ScN (Fm-3m), (211) surface, 15.6 Å slab, relaxed in the 1×1 cell, cut between atomic planes 0.92 Å apart, with Sc and N outermost on both sides, for the outermost Sc atom by r2SCAN meta-GGA (remark: may depend on the slab's thickness) -> outward displacement from the bulk site 0.45 Å, lateral displacement from the bulk site 2.03 Å, Bader charge 1.61 e, shortest Sc-N distance 1.961 Å
Al (Fm-3m), kink in the A step (close-packed, with a square microfacet) on the (111) surface, unreconstructed, from the vicinal (659) surface with kinks 9.9 Å apart and terraces 9.4 Å wide, mean over the Al atoms with 10 neighbours within 3.41 Å by DFT (PBEsol) -> outward displacement from the bulk site (normal to the vicinal surface) 0.15 Å, mean change in its bond lengths from the bulk 0.9 %
Co (P6₃/mmc, No. 194), step edge parallel to [-12-10] between (10-10) terraces, average over 8-fold coordinated Co atoms (cutoff 2.92 Å) on the unreconstructed (40-41) vicinal surface, monolayer-high steps, 15.8 Å wide terraces with closely spaced top two planes, PBEsol minimum-energy edge termination with 8-fold coordinated Co as its least coordinated atom by DFT (PBEsol) -> outward displacement from the bulk site (normal to the vicinal surface) -0.08 Å, mean change in its bond lengths from the bulk -1.2 %, centre of its occupied d states (relative to the Fermi level) -2.04 eV, atomic magnetic moment 1.76 μB
Ge (Fd-3m, No. 227), (111) face, bulk cleaved between atomic layers separated by 2.46 Å, 29.5 Å slab, 1×1 in-plane cell, outermost Ge after relaxation by r2SCAN meta-GGA -> outward displacement from the bulk site -0.01 Å, lateral displacement from the bulk site 0.00 Å, Bader charge 0.01 e, shortest Ge-Ge distance 2.445 Å, atomic magnetic moment 0.27 μB
RuO2 (P42/mnm), (110) surface, rutile-type structure, 15.8 Å slab, relaxed in the 1×1 cell, cut between atomic planes 0.70 Å apart, with O outermost on both sides, for the Ru atom 1.27 Å below the outermost atom by r2SCAN meta-GGA -> outward displacement from the bulk site -0.10 Å, lateral displacement from the bulk site 0.00 Å, Bader charge 1.68 e, shortest Ru-O distance 1.859 Å
N1 Ti1 (Fm-3m, No. 225), close-packed ledge of type B (triangular microfacet) on the (111) surface, Ti-terminated,, unreconstructed monolayer-high step on vicinal (221) with 8.6 Å wide terraces, second most favorable edge termination in PBEsol at the midpoint of the chemical potential range, 2-fold Ti as its least coordinated atom, N-deficient by 0.33 atoms per step repeat compared with bulk plus terraces, average for 3-fold coordinated Ti with a 2.53 Å bond cutoff by DFT (PBEsol) -> outward displacement from the bulk site (normal to the vicinal surface) -0.06 Å, mean change in its bond lengths from the bulk -3.1 %, centre of its occupied d states (relative to the Fermi level) -2.42 eV
Mo (Im-3m, No. 229), (210) face, surface relaxed with 1×1 periodicity, 15.5 Å slab terminated at a 0.70 Å interplanar gap, Mo lying 1.86 Å inward of the highest surface atom by r2SCAN meta-GGA (remark: r2SCAN probably overstates the clean faces' magnetism) -> outward displacement from the bulk site 0.05 Å, lateral displacement from the bulk site 0.01 Å, Bader charge 0.04 e, shortest Mo-Mo distance 2.574 Å
BeSe (F-43m), (100) surface, 18.1 Å slab, relaxed in the 1×1 cell, cut between atomic planes 1.29 Å apart, with Se outermost on one side and Be on the other, on the side cut with Se outermost, for the Be atom 1.24 Å below the outermost atom by r2SCAN meta-GGA (remark: may depend on the slab's thickness) -> outward displacement from the bulk site 0.02 Å, lateral displacement from the bulk site 0.00 Å, Bader charge 1.61 e, shortest Be-Se distance 2.209 Å, atomic magnetic moment 0.00 μB
C1 Mo2 (Pbcn, No. 60), (001) face, ζ-Fe2N-type structure, axes a < c < b, 15.6 Å slab, relaxed in the 1×1 cell, a cut that shares one atomic plane's atoms between the two sides, with C outermost on both sides, for the Mo atom 1.51 Å below the outermost atom by r2SCAN meta-GGA -> outward displacement from the bulk site 0.03 Å, lateral displacement from the bulk site 0.11 Å, Bader charge 0.84 e, shortest Mo-C distance 2.059 Å
LiTaO3 (R3c), (10-11) surface, LiNbO3-type structure, 16.9 Å slab, relaxed in the 1×1 cell, a corrugated cut whose sides interlock by 0.60 Å, with O outermost on both sides, on one of the slab's two faces, for the O atom 2.49 Å below the outermost atom by r2SCAN meta-GGA (remark: may depend on the slab's thickness; the slab may have begun to change phase, so it may depend on the thickness) -> outward displacement from the bulk site -0.11 Å, lateral displacement from the bulk site 0.20 Å, Bader charge -1.23 e, shortest O-Ta distance 1.857 Å
Sc (P63/mmc), (11-20) surface, 16.7 Å slab, relaxed in the 1×1 cell, cut between atomic planes 1.67 Å apart, for the Sc atom 1.65 Å below the outermost atom by r2SCAN meta-GGA (remark: a lower, probably false magnetic state was set aside) -> outward displacement from the bulk site -0.05 Å, lateral displacement from the bulk site 0.08 Å, shortest Sc-Sc distance 3.156 Å
VSi2 (P6222), (10-11) surface, C40 structure, 16.7 Å slab, relaxed in the 1×1 cell, a corrugated cut whose sides interlock by 0.03 Å, with Si outermost on both sides, for the V atom 1.05 Å below the outermost atom by r2SCAN meta-GGA (remark: r2SCAN probably overstates the clean faces' magnetism) -> outward displacement from the bulk site -0.03 Å, lateral displacement from the bulk site 0.10 Å, Bader charge 0.88 e, shortest V-Si distance 2.44 Å